Computed values

Task: estimate the r2SCAN result for alpha-rhombohedral boron.
Answer: magnetization M 0.0 Bohr magnetons per atom

Q: What does PBEsol give for LaIr2As2 [P4/nmm]?
A: The magnetization M is 0.0 Bohr magnetons per atom.

Q: What does r2SCAN give for hexagonal Zn3ErP3 [#194] (remark: 4f moments left out)?
A: The magnetization M is 0.0 Bohr magnetons per atom.

Q: What does r2SCAN give for orthorhombic Pr2Li2Ge3 [#63] (remark: 4f moments left out)?
A: The magnetization M is 0.0 Bohr magnetons per atom.

Q: What does r²SCAN+rVV10 give for orthorhombic LiBS3 [#62]?
A: The magnetization M is 0.0 Bohr magnetons per atom.

Task: estimate the r2SCAN result for triclinic SnSrGeO5 [#2].
Answer: magnetization M 0.0 Bohr magnetons per atom

Task: estimate the HSE06+D3 result for chalcopyrite SnBeAs2 [#122].
Answer: magnetization M 0.0 Bohr magnetons per atom

Q: What does r²SCAN+U give for Na5Co3F12 [P-1]?
A: The magnetization M is 0.2 Bohr magnetons per atom.

Q: What does r²SCAN+U give for manganese(II) titanate-I?
A: The magnetization M is 0.0 Bohr magnetons per atom.

Task: estimate the r2SCAN result for rhombohedral Rb2GeTeO6 [#146].
Answer: magnetization M 0.0 Bohr magnetons per atom

Q: What does r2SCAN give for tetragonal CuAg2SbS4 [#121]?
A: The magnetization M is 0.0 Bohr magnetons per atom.

Q: What does r2SCAN give for orthorhombic SnGaPd4 [#62]?
A: The magnetization M is 0.0 Bohr magnetons per atom.

Q: What does HSE06+D3 give for rhombohedral molybdenum(IV) sulfide?
A: The magnetization M is 0.0 Bohr magnetons per atom.

Q: What does r2SCAN give for tetragonal PbMg2GeP4 [#82]?
A: The magnetization M is 0.0 Bohr magnetons per atom.

Task: estimate the r2SCAN result for sinhalite (MgAlO4B).
Answer: magnetization M 0.0 Bohr magnetons per atom

Q: What does r²SCAN+rVV10 give for monoclinic InRh2Ge [#14]?
A: The magnetization M is 0.0 Bohr magnetons per atom.